Calculated properties

- HfAuAl (No. 187), (11-20) face, 6.6 Å thick film: r²SCAN near-Fermi-level density of states (DOS, window half-width ≈ 0.2 eV) 0.736 states/eV per atom
- SrMg5In2 (No. 71), (010) face, 4.3 Å thick film: HSE06 (remark: doubtful) near-Fermi-level density of states (DOS, window half-width ≈ 0.2 eV) 0.508 states/eV per atom
- VMo4 (C2/m), (001) surface, 8.0 Å film: r²SCAN near-Fermi-level density of states (DOS, window half-width ≈ 0.2 eV) 0.752 states/eV per atom
- V2RhPd2 (I4/mmm): vdW-DF-cx near-Fermi-level density of states (DOS, window half-width ≈ 0.2 eV) 0.749 states/eV per atom
- Rh2CoCu2Al5 (Amm2), (010) surface, 6.3 Å film: EV93 near-Fermi-level density of states (DOS, window half-width ≈ 0.2 eV) 0.419 states/eV per atom, spin polarization ratio near the Fermi energy 3.17 %, largest atomic spin magnetic moment 0.475 μ_B
- Co6Pd (No. 139), (100) face, 5.1 Å thick film: r²SCAN+rVV10 (remark: doubtful: the cells may differ in a second way, such as a distortion that only some of them made, so their differences needn't come from the stated change) near-Fermi-level density of states (DOS, window half-width ≈ 0.2 eV) 0.829 states/eV per atom, spin polarization ratio near the Fermi energy -62.36 %
- Ta5Rh4Pt (No. 123), (101) face, 8.4 Å thick film: HSE06 near-Fermi-level density of states (DOS, window half-width ≈ 0.2 eV) 0.520 states/eV per atom
- Hf2TaNbGe2 (No. 71), (001) face, 7.3 Å thick film: r²SCAN near-Fermi-level density of states (DOS, window half-width ≈ 0.2 eV) 0.547 states/eV per atom
- ZrSnSSe3 (No. 31), 2D sheet, 2 layers thick: LDA near-Fermi-level density of states (DOS, window half-width ≈ 0.2 eV) 0.208 states/eV per atom
- Zn7Al (I4/mmm), (100) surface, 9.7 Å film: GGA-PBEsol near-Fermi-level density of states (DOS, window half-width ≈ 0.2 eV) 0.349 states/eV per atom
- IrRhNi2Al4 (P4/mmm), (110) surface, 10.4 Å film: HSE06 near-Fermi-level density of states (DOS, window half-width ≈ 0.2 eV) 0.307 states/eV per atom
- WRu2Zn (Fm-3m), (110) surface, 6.4 Å film: r²SCAN (remark: doubtful) near-Fermi-level density of states (DOS, window half-width ≈ 0.2 eV) 0.847 states/eV per atom
- Ni5SiSe2 (No. 139), 2D sheet, 2 layers thick: LDA near-Fermi-level density of states (DOS, window half-width ≈ 0.2 eV) 0.542 states/eV per atom
- LaAgZn2 (No. 225): GGA-PBEsol near-Fermi-level density of states (DOS, window half-width ≈ 0.2 eV) 0.397 states/eV per atom, mean carrier speed at the Fermi energy 4.816 10⁵ m/s
- Ba4Sr2Ca3 (No. 12): MS1 near-Fermi-level density of states (DOS, window half-width ≈ 0.2 eV) 1.518 states/eV per atom
- Sn3P4 (No. 166): HISS near-Fermi-level density of states (DOS, window half-width ≈ 0.2 eV) 0.129 states/eV per atom